Calculated properties

[DFT (r2SCAN)] lanthanum nickel germanide (LaNi2Ge) (space group R-3m): single-crystal elastic constant C11 = 183 GPa, single-crystal elastic constant C12 = 68.1 GPa, single-crystal elastic constant C13 = 69.1 GPa, single-crystal elastic constant C33 = 144 GPa, single-crystal elastic constant C44 = 11.9 GPa, single-crystal elastic constant C14 = -11.3 GPa
[DFT (r2SCAN)] calcium lutetium ruthenium oxide (Ca2LuRuO6) (space group P21/c): single-crystal elastic constant C11 = 247 GPa, single-crystal elastic constant C12 = 135 GPa, single-crystal elastic constant C13 = 86.5 GPa, single-crystal elastic constant C22 = 285 GPa, single-crystal elastic constant C23 = 85.2 GPa, single-crystal elastic constant C33 = 295 GPa
[DFT (r2SCAN)] yttrium tantalum oxide (YTa3O9) (space group P1): single-crystal elastic constant C11 = 229 GPa, single-crystal elastic constant C12 = 133 GPa, single-crystal elastic constant C13 = 93.9 GPa, single-crystal elastic constant C22 = 284 GPa, single-crystal elastic constant C23 = 85.2 GPa, single-crystal elastic constant C33 = 376 GPa
[DFT (r2SCAN)] rhombohedral BiAgSe2 (space group R-3m): single-crystal elastic constant C11 = 98.0 GPa, single-crystal elastic constant C12 = 47.4 GPa, single-crystal elastic constant C13 = 47.4 GPa, single-crystal elastic constant C33 = 75.7 GPa, single-crystal elastic constant C44 = 17.2 GPa, single-crystal elastic constant C14 = 3.1 GPa
[DFT (r2SCAN)] Ir2CaGeSi (space group I4mm): single-crystal elastic constant C11 = 282 GPa, single-crystal elastic constant C12 = 106 GPa, single-crystal elastic constant C13 = 74.8 GPa, single-crystal elastic constant C33 = 210 GPa, single-crystal elastic constant C44 = 75.9 GPa, single-crystal elastic constant C66 = 124 GPa
[r2SCAN+U] Mn2Si4O11 (space group P-1): single-crystal elastic constant C11 = 208 GPa, single-crystal elastic constant C12 = 56.1 GPa, single-crystal elastic constant C13 = 44.4 GPa, single-crystal elastic constant C22 = 138 GPa, single-crystal elastic constant C23 = 37.7 GPa, single-crystal elastic constant C33 = 214 GPa
[DFT (r2SCAN)] lanthanum cobalt silicide (La3CoSi3) (space group C2/m): single-crystal elastic constant C11 = 91.0 GPa, single-crystal elastic constant C12 = 45.7 GPa, single-crystal elastic constant C13 = 31.2 GPa, single-crystal elastic constant C22 = 123 GPa, single-crystal elastic constant C23 = 31.8 GPa, single-crystal elastic constant C33 = 139 GPa
[DFT (r2SCAN)] iron nickel phosphide (Fe3NiP8) (space group P2/m): single-crystal elastic constant C44 = 105 GPa, single-crystal elastic constant C55 = 187 GPa, single-crystal elastic constant C66 = 189 GPa, single-crystal elastic constant C15 = -3.0 GPa, single-crystal elastic constant C25 = -4.7 GPa, single-crystal elastic constant C35 = 0.3 GPa
[DFT (r2SCAN)] Ca-La-Ni compound CaLa2Ni9 (space group R3m): single-crystal elastic constant C11 = 188 GPa, single-crystal elastic constant C12 = 99.3 GPa, single-crystal elastic constant C13 = 79.2 GPa, single-crystal elastic constant C33 = 200 GPa, single-crystal elastic constant C44 = 45.5 GPa, single-crystal elastic constant C14 = 8.6 GPa
[r2SCAN+rVV10] Na2H4TeO6 (space group C2/c): single-crystal elastic constant C44 = 15.9 GPa, single-crystal elastic constant C55 = 16.7 GPa, single-crystal elastic constant C66 = 27.9 GPa, single-crystal elastic constant C15 = 0.0 GPa, single-crystal elastic constant C25 = -0.9 GPa, single-crystal elastic constant C35 = -1.0 GPa
[DFT (r2SCAN)] InAg2AsS4 (space group P1): single-crystal elastic constant C45 = -4.4 GPa, single-crystal elastic constant C46 = -1.1 GPa, single-crystal elastic constant C56 = -3.4 GPa
[DFT (r2SCAN)] Y-Hf-Ir compound Y2Hf2Ir3 (space group R-3m): single-crystal elastic constant C11 = 231 GPa, single-crystal elastic constant C12 = 93.0 GPa, single-crystal elastic constant C13 = 84.5 GPa, single-crystal elastic constant C33 = 132 GPa, single-crystal elastic constant C44 = 76.3 GPa, single-crystal elastic constant C14 = 21.5 GPa
[r2SCAN+U] strontium manganese fluoride (SrMnF5) (space group C2/c) (remark: elastically unstable): single-crystal elastic constant C11 = 113 GPa, single-crystal elastic constant C12 = 32.9 GPa, single-crystal elastic constant C13 = 54.3 GPa, single-crystal elastic constant C22 = 36.5 GPa, single-crystal elastic constant C23 = 36.7 GPa, single-crystal elastic constant C33 = 98.7 GPa
[r2SCAN+rVV10] In(IO3)2(OH)·H2O (space group P-1): single-crystal elastic constant C45 = 4.9 GPa, single-crystal elastic constant C46 = -2.6 GPa, single-crystal elastic constant C56 = -4.2 GPa
[DFT (r2SCAN)] Y4SbS2 (space group Cmcm): single-crystal elastic constant C11 = 142 GPa, single-crystal elastic constant C12 = 58.9 GPa, single-crystal elastic constant C13 = 50.6 GPa, single-crystal elastic constant C22 = 113 GPa, single-crystal elastic constant C23 = 65.0 GPa, single-crystal elastic constant C33 = 129 GPa
[DFT (r2SCAN)] Ni-Rh compound Ni4Rh3 (space group C2/m): single-crystal elastic constant C46 = 4.5 GPa
[DFT (r2SCAN)] Ag-Zn compound Ag2Zn (space group I4/mmm): single-crystal elastic constant C11 = 148 GPa, single-crystal elastic constant C12 = 72.3 GPa, single-crystal elastic constant C13 = 99.8 GPa, single-crystal elastic constant C33 = 110 GPa, single-crystal elastic constant C44 = 53.3 GPa, single-crystal elastic constant C66 = 19.8 GPa
[r2SCAN+rVV10] C6H10N2Na2O10S2Zn (space group P21/c): single-crystal elastic constant C44 = 17.4 GPa, single-crystal elastic constant C55 = 17.0 GPa, single-crystal elastic constant C66 = 13.3 GPa, single-crystal elastic constant C15 = 3.6 GPa, single-crystal elastic constant C25 = -0.7 GPa, single-crystal elastic constant C35 = -1.8 GPa
[DFT (r2SCAN)] nickel zirconium sulfide (NiZrS2) (space group Pnma): single-crystal elastic constant C11 = 168 GPa, single-crystal elastic constant C12 = 62.7 GPa, single-crystal elastic constant C13 = 66.7 GPa, single-crystal elastic constant C22 = 185 GPa, single-crystal elastic constant C23 = 68.3 GPa, single-crystal elastic constant C33 = 201 GPa
[DFT (r2SCAN)] Mn-Pd-Au compound Mn2Pd3Au4 (space group C2/m): single-crystal elastic constant C44 = 65.5 GPa, single-crystal elastic constant C55 = 42.9 GPa, single-crystal elastic constant C66 = 63.9 GPa, single-crystal elastic constant C15 = 17.1 GPa, single-crystal elastic constant C25 = 1.5 GPa, single-crystal elastic constant C35 = -18.4 GPa
[r2SCAN+rVV10] C4H7ONICl (space group P-1): single-crystal elastic constant C44 = 6.2 GPa, single-crystal elastic constant C55 = 8.7 GPa, single-crystal elastic constant C66 = 10.5 GPa, single-crystal elastic constant C14 = 2.4 GPa, single-crystal elastic constant C15 = -4.9 GPa, single-crystal elastic constant C16 = -6.0 GPa
[DFT (r2SCAN)] barium calcium palladium oxide (BaCaPdO3) (space group C2/m): single-crystal elastic constant C44 = 32.4 GPa, single-crystal elastic constant C55 = 46.5 GPa, single-crystal elastic constant C66 = 58.9 GPa, single-crystal elastic constant C15 = 24.6 GPa, single-crystal elastic constant C25 = 2.1 GPa, single-crystal elastic constant C35 = 0.7 GPa
[DFT (r2SCAN)] Sr-Au-Sn compound Sr3Au2Sn4 (space group C2/m): single-crystal elastic constant C11 = 79.8 GPa, single-crystal elastic constant C12 = 38.4 GPa, single-crystal elastic constant C13 = 26.0 GPa, single-crystal elastic constant C22 = 109 GPa, single-crystal elastic constant C23 = 34.2 GPa, single-crystal elastic constant C33 = 80.5 GPa
[r2SCAN+rVV10] C10H7Br2NO2 (space group P-1): single-crystal elastic constant C45 = 0.8 GPa, single-crystal elastic constant C46 = -0.1 GPa, single-crystal elastic constant C56 = 2.0 GPa